PBEsol ΔSCF on r2SCAN geometries predicts that the Si–Hf complex (SiAl–HfAl) in wurtzite aluminium nitride (charge 0, atom: N with 1 Si at 1.83 Å, 2 Al at 1.85 to 1.87 Å and 1 Hf at 2.10 Å, 1.8 Å from the defect) (remark: such values missed their lab check) has a N 1s core-level shift relative to the perfect crystal of -0.19 eV.

LAK on r2SCAN geometries gives an O atom (bonded to 3 In; to 4 In without the defect; 3.39 Å from the defect) at interstitial H (charge +1; as a hydroxyl; nearest metals Ga at 2.3 Å, In at 2.5 Å, Ga at 2.8 Å, In at 2.9 Å and Zn at 3.0 Å) in amorphous In-Ga-Zn oxide (In:Ga:Zn = 5:1:3) (remark: such values missed their lab check; a learned potential made the glass; includes a lasting rearrangement of the glass) a ¹⁷O NMR quadrupolar coupling parameter C_Q of 4.03 MHz.

G0W0@ωB97X-D3(BJ)//ωB97X-D3(BJ) gives gaseous W(O)Me2 (name: dimethyloxotungsten) (remark: not checked against measurements; a ground state's spin is unsure) an ionization energy of occupied level 1, counted from the highest, degenerate levels grouped of 8.2 eV, an ionization energy of occupied level 2, counted from the highest, degenerate levels grouped of 9.0 eV, an ionization energy of occupied level 3, counted from the highest, degenerate levels grouped of 10.0 eV, an ionization energy of occupied level 4, counted from the highest, degenerate levels grouped of 11.3 eV, an ionization energy of occupied level 5, counted from the highest, degenerate levels grouped of 11.6 eV and an ionization energy of occupied level 6, counted from the highest, degenerate levels grouped of 12.7 eV.

HSE06 gives C on O's site next to Mg on Al's site in alpha-Al2O3 (R-3c) (charge -1, spin 1, about C1 symmetry, nucleus: Mg with 5 O at 1.93 to 2.17 Å and 1 C at 2.20 Å, part of the defect, 2.2 Å from the atom with the most spin) a CQ(²⁵Mg) of 5.33 MHz, an asymmetry of the EFG tensor of 0.36, a N↑ − N↓ in the atom's Voronoi cell of 0.057 electrons, a spin-up minus spin-down s occupation in the atom's PAW sphere of 0.006 electrons, a p contribution to the site's PAW-sphere spin magnetisation of 0.010 electrons and an integrated d spin density inside the atomic PAW sphere of 0.007 electrons.